First-principles data

compound; system; functional; remark; result
the aqueous cleavage of the Zr-O bond of Zr(OH)3-OZr(OH)3 (a cluster model of ZrO2) by HF; 3 further explicit waters, etchant at 1 mol/L, a path on which the metal first binds the new group; r²SCAN-D4/SMD//B3LYP-D4; "this method missed its lab check; the change with temperature is unreliable; the metal has fewer neighbors than in many solids, so may react far more easily than its film; the metal may hold too few waters; ωB97M-V's barriers on metals are below measured ones; forms with a further bridge, which can be much lower, were left out"; log10 of the Eyring rate constant per bond (s⁻¹) at 80 °C and 1 M etchant 5.6
aqueous-phase Si–O bond scission by HF + H3O⁺ in the SiO2 model cluster Si(OH)F2-OSi(OH)3; 3 further explicit waters, etchant at 1 mol/L, its parts already together, associative path; PBE0-D3(BJ)/SMD//B3LYP-D4; "this method missed its lab check; the change with temperature is unreliable"; decadic logarithm of the Eyring–Polanyi rate per bond in s⁻¹ at 80 °C with the pre-formed etchant complex at 1 mol dm⁻³ 4.7
Si–Si bond cleavage in the silicon cluster model SiH3-SiH3 by OH⁻ in aqueous solution; 3 further explicit waters, etchant at 1 mol/L, associative path; r²SCAN-D4/SMD//B3LYP-D4; "this method missed its lab check; the change with temperature is unreliable"; log10 of the Eyring rate constant per bond (s⁻¹) at 80 °C and 1 M etchant 4.1
Si–Cl bond scission by HF2⁻(aq) in the SiH(SiH3)2–Cl cluster representing a halogen-etched Si surface; 3 further explicit waters, etchant at 1 mol/L, associative path; r²SCAN-D4/SMD//B3LYP-D4; "this method missed its lab check; the change with temperature is unreliable; rough, as its top isn't a saddle"; log10 of the Eyring rate constant per bond (s⁻¹) at 80 °C and 1 M etchant 6.8
aqueous cleavage of the Ga-O bond of Ga(OH)2(H2O)-OZn(OH)(H2O)2 (a cluster model of an oxide of In, Ga, Zn or Sn, such as IGZO or ITO) by H2O2 (keeping its O-O bond); 3 further explicit waters, etchant at 1 mol/L, a path on which the metal first binds the new group; ωB97M-V/C-PCM//B3LYP-D4; "this method missed its lab check; the change with temperature is unreliable; the metal has fewer neighbors than in many solids, so may react far more easily than its film; the metal may hold too few waters; ωB97M-V's barriers on metals are below measured ones; forms with a further bridge, which can be much lower, were left out"; log10 of the Eyring rate constant per bond (s⁻¹) at 80 °C and 1 M etchant 5.2
oxidative attack of HO2⁻ on the Si–Si bond of the SiH2(OH)–SiH3 cluster model of Si in water; 3 further explicit waters, etchant at 1 mol/L, multistep oxidation; ωB97M-V/C-PCM//B3LYP-D4; "this method missed its lab check; the change with temperature is unreliable"; log10 of the Eyring rate constant per bond (s⁻¹) at 80 °C and 1 M etchant 9.1
silicon nitride Si-N scission by HF2⁻ with NH4⁺ (aqueous, cluster model Si(NHSiH3)2F-NHSiH3); 3 further explicit waters, etchant at 1 mol/L, its parts already together, associative path; PBE0-D3(BJ)/SMD//B3LYP-D4; "this method missed its lab check; the change with temperature is unreliable; ωB97M-V's Si-N barriers are far below those from measured etch rates"; decadic logarithm of the Eyring–Polanyi rate per bond in s⁻¹ at 80 °C with the pre-formed etchant complex at 1 mol dm⁻³ 3.6
Ge-N cleavage by aqueous OH⁻ etchant on surface-oxidized Ge nitride (surface cluster model Ge(OH)3-NH2); 3 further explicit waters, etchant at 1 mol/L, associative path; r²SCAN-D4/SMD//B3LYP-D4; "this method missed its lab check; the change with temperature is unreliable"; log10 of the Eyring rate constant per bond (s⁻¹) at 80 °C and 1 M etchant 8.5
H3PO4-induced splitting of Si(OSiH3)3-OH (SiO2 model cluster) at its Si–O bond under aqueous conditions; 3 further explicit waters, etchant at 1 mol/L, associative path; ωB97M-V/C-PCM//B3LYP-D4; "this method missed its lab check; the change with temperature is unreliable"; "log10 of the Eyring rate constant per bond (s⁻¹) at 80 °C and 1 M etchant 0.6; log10 of the Eyring rate constant per bond (s⁻¹) at 160 °C and 1 M etchant 0.6"
H3PO4-induced splitting of Si(OSiH3)3-OSiH3 (SiO2 model cluster) at its Si–O bond under aqueous conditions; 3 further explicit waters, etchant at 1 mol/L, associative path; ωB97M-V/C-PCM//B3LYP-D4; "this method missed its lab check; the change with temperature is unreliable"; "log10 of the Eyring rate constant per bond (s⁻¹) at 80 °C and 1 M etchant -0.5; log10 of the Eyring rate constant per bond (s⁻¹) at 160 °C and 1 M etchant -0.4"
aqueous-phase Si–N bond scission by HF + H3O⁺ in the SiCN model cluster Si(CH3)(NH2)2-NHSiH3; 3 further explicit waters, etchant at 1 mol/L, its parts already together, associative path; ωB97M-V/C-PCM//B3LYP-D4; "this method missed its lab check; the change with temperature is unreliable; probably overstates the barrier, as another protonated group would leave first; another path, with a much lower barrier, may be taken instead; ωB97M-V's Si-N barriers are far below those from measured etch rates"; decadic logarithm of the Eyring–Polanyi rate per bond in s⁻¹ at 80 °C with the pre-formed etchant complex at 1 mol dm⁻³ 4.4
aqueous-phase Ga–O bond scission by HF + H3O⁺ in the Ga2O3 model cluster GaF2(H2O)-OGa(OH)2(H2O); 3 further explicit waters, etchant at 1 mol/L, its parts already together, a path on which the metal first binds the new group; LC-ωPBE-D3(BJ)/SMD//B3LYP-D4; "this method missed its lab check; the change with temperature is unreliable; the metal has fewer neighbors than in many solids, so may react far more easily than its film; the metal may hold too few waters; ωB97M-V's barriers on metals are below measured ones; forms with a further bridge, which can be much lower, were left out"; decadic logarithm of the Eyring–Polanyi rate per bond in s⁻¹ at 80 °C with the pre-formed etchant complex at 1 mol dm⁻³ 7.8
aqueous Ga(OH)2(H2O)-NHGa(OH)2(H2O) + F⁻ reaction (Ga–N cleavage, GaN cluster model); 3 further explicit waters, etchant at 1 mol/L, a path on which the metal first binds the new group; LC-ωPBE-D3(BJ)/SMD//B3LYP-D4; "this method missed its lab check; the change with temperature is unreliable; the metal has fewer neighbors than in many solids, so may react far more easily than its film; the metal may hold too few waters; ωB97M-V's barriers on metals are below measured ones; forms with a further bridge, which can be much lower, were left out"; log10 of the Eyring rate constant per bond (s⁻¹) at 80 °C and 1 M etchant 3.8
aqueous hydrolysis of the silicon–nitrogen bond by H2O in silicon nitride modeled as the Si(NH2)F2-NHSiH3 cluster; 3 further explicit waters, in pure water, associative path; PBE0-D3(BJ)/SMD//B3LYP-D4; "this method missed its lab check; the change with temperature is unreliable; probably overstates the barrier, as another protonated group would leave first; another path, with a much lower barrier, may be taken instead; ωB97M-V's Si-N barriers are far below those from measured etch rates"; "log10(k_Eyring/s⁻¹) per bond at 80 °C in pure water 4.6; log10(k_Eyring/s⁻¹) per bond at 160 °C in pure water 5.7"
the aqueous cleavage of the Y-O bond of YCl2(H2O)-OY(OH)2(H2O) (a cluster model of Y2O3) by OH⁻; 3 further explicit waters, etchant at 1 mol/L, hydrolysis; ωB97M-V/C-PCM//B3LYP-D4; "this method missed its lab check; the change with temperature is unreliable; rough, as its top isn't a saddle; the metal has fewer neighbors than in many solids, so may react far more easily than its film; the metal may hold too few waters; ωB97M-V's barriers on metals are below measured ones; forms with a further bridge, which can be much lower, were left out"; log10 of the Eyring rate constant per bond (s⁻¹) at 80 °C and 1 M etchant 0.9
the aqueous cleavage of the Si-Si bond of SiH2(OH)-SiH2BH3⁻ (a cluster model of boron-doped silicon) by F⁻; 3 further explicit waters, etchant at 1 mol/L, associative path; LC-ωPBE-D3(BJ)/SMD//B3LYP-D4; "this method missed its lab check; the change with temperature is unreliable; continuum solvation is poor at so high a charge"; log10 of the Eyring rate constant per bond (s⁻¹) at 80 °C and 1 M etchant -10.7